Computed values

K2PbSeTe (P21/m), (010) surface, 6.8 Å film; TASK; VBM depth below vacuum: 3.88 eV
cubic AlCu$_{2}$Sc(1 1 0) (Fm-3m), 4.3 Å film; DFT (r2SCAN); electronic density of states near the Fermi level (within about 0.2 eV): 0.450 states/eV per atom
SrCa4Mg, (110) film, about 8 Å thick (on the ordered crystal's own axes); rMS-RPBEl; work function Φ: 2.66 eV
Al$_{2}$NbRh, film with its surfaces parallel to the (110) planes, about 8 Å thick (on the ordered crystal's own axes), with Ru for the outermost Al; BLYP; electronic density of states near the Fermi level (within about 0.2 eV): 0.852 states/eV per atom
tetragonal AgAlAu$_{14}$ (P4/mmm), neutral gold-site vacancy (VAu) (site 4 of 5), 32-atom cell; MS2; electronic density of states near the Fermi level (within about 0.4 eV): 0.306 states/eV per atom
monoclinic Hf$_{3}$PtS$_{4}$Se$_{4}$ (Cm), neutral sulfur-site vacancy (VS) (site 1 of 4), 24-atom cell, from the pure elements; HSE06+D3(BJ) (remark: doubtful: it includes the strain energy of another functional's geometry); formation energy E$_{f}$: 2.08 eV
cubic Ga$_{2}$In$_{6}$O$_{8}$Pt (Fm-3m), lead substitutional on indium (PbIn), 1 in 12; DFT (r2SCAN); a-axis length: 10.08 Å; average distance from the dopant site to its 5 nearest neighbors: 2.434 Å; ΔV/V (per-atom volumes): 1.570 %
NiAs-type aluminum phosphide (P6$_{3}$/mmc); OFR2; formation energy: -0.41 eV atom⁻¹; vs experimental value: AlP (F-43m): formation enthalpy -39.8 kcal/mol (298 K)
hexagonal zinc metatitanate, vanadium substitutional on zinc, 25% V; vdW-DF-cx; total spin moment per cell: 2.998 Bohr magnetons; highest spin magnetic moment among all atomic sites: 2.056 Bohr magnetons
orthorhombic Au$_{8}$Cu$_{6}$GaIn (Cmmm); DFT (PBEsol); electronic density of states near the Fermi level (within about 0.4 eV): 0.303 states/eV per atom
monoclinic Ge$_{2}$MgSb$_{7}$Te$_{14}$ (Cm), far pair; hybrid DFT (HSE06); theoretical occupied-unoccupied gap: 0.000 eV
pyrite-type tin dioxide (Pa-3), palladium substitutional on tin (PdSn), 1 in 8; DFT (r2SCAN); theoretical maximum bandgap in the neighbourhood of the Fermi energy: 1.902 eV; theoretical occupied-unoccupied gap: 1.902 eV; vs experimental value: SnO2 (P42/mnm): band gap 3.7 eV (n-type)
monoclinic ZrGeO$_{4}$ (zirconium germanate) (C2/c), iron substitutional on zirconium (FeZr), 1 in 4; hybrid DFT (HSE06); theoretical occupied-unoccupied gap: 0.310 eV; total spin moment per cell: 4 Bohr magnetons; highest spin magnetic moment among all atomic sites: 4.001 Bohr magnetons
tetragonal Ag$_{7}$Al(1 0 0) (I4/mmm), 4.0 Å film; hybrid DFT (HSE06); work function Φ: 4.29 eV
ZrIrAs (Imm2); DFT (r2SCAN); electronic density of states near the Fermi level (within about 0.2 eV): 0.341 states/eV per atom
orthorhombic Cd$_{3}$Se$_{4}$TeZn$_{2}$ (Imm2), neutral selenium-site vacancy (VSe) (next to 3 Cd and 1 Zn), 30-atom cell; hybrid DFT (HSE06); theoretical maximum bandgap in the neighbourhood of the Fermi energy: 1.719 eV; theoretical occupied-unoccupied gap: 1.719 eV